Simulation summary

## MnAlW2O8 (P-1)
r2SCAN+U results
Mn-site μ_spin magnitude (incl. SOC): 4.02 μ_B

## K3La(PO4)2 (P21/m, No. 11)
DFT (r2SCAN) results
compression modulus: 56 GPa